Calculated properties

[Fe(H₃SiO₄)₂(H₂O)₄]⁰(aq), octahedral, quintet, ligand bound by 2 O, protonated at O ×6; ligand, in any protonation state: silicate / B3LYP-D4/C-PCM with no outer waters / shortest Fe–O bond distance to the ligand 1.988 angstrom / longest Fe–O(L) distance 2.136 angstrom / shortest Fe–OH2 bond length 2.199 angstrom / d_max(Fe–OH2) 2.330 angstrom